Calculated properties

InGaZnO4 (space group P2/m), W on In's site next to Zn on Ga's site, Ga and Zn ordered in rows, charge +1, spin 1/2, on the In site with 6 O at a mean 2.19 Å, about C1 symmetry, nucleus: Zn with 4 O at 1.96 to 2.04 Å, 3.61 Å from the atom with the most spin | r2SCAN on HSE06 geometries | quadrupole coupling constant of ⁶⁷Zn 8.40 MHz | net unpaired spin inside the atomic Voronoi polyhedron 0.002 electrons
GaN, (Zn$_{\mathrm{Ga}}$ + Zn$_{\mathrm{Ga}}$) complex, charge 0, spin 1, about Cs symmetry, nucleus: Zn with 4 N at 1.99 to 2.06 Å, part of the defect, 2.06 Å from the atom with the most spin, mean of 2 alike | r2SCAN on HSE06 geometries (remark: probably depends on the cell's size) | quadrupole coupling constant of ⁶⁷Zn 19.2 MHz | net unpaired spin inside the atomic Voronoi polyhedron 0.052 electrons
ZnO, (v$_{\mathrm{Zn}}$ + S$_{\mathrm{O}}$) complex, charge +1, spin 1/2, about C1 symmetry, nucleus: Zn with 3 O at 1.92 to 1.93 Å and 1 S at 2.69 Å, 2.69 Å from the atom with the most spin | r2SCAN on HSE06 geometries | quadrupole coupling constant of ⁶⁷Zn 44.1 MHz | net unpaired spin inside the atomic Voronoi polyhedron 0.059 electrons
rutile SnO$_{2}$ (space group P4$_{2}$/mnm, no. 136), (Zn$_{\mathrm{Sn}}$ + Sb$_{\mathrm{Sn}}$) complex, charge 0, spin 1/2, about Cs symmetry, nucleus: Zn with 6 O at 2.05 to 2.27 Å, part of the defect, 2.27 Å from the atom with the most spin | r2SCAN on HSE06 geometries | quadrupole coupling constant of ⁶⁷Zn 15.3 MHz | net unpaired spin inside the atomic Voronoi polyhedron -0.004 electrons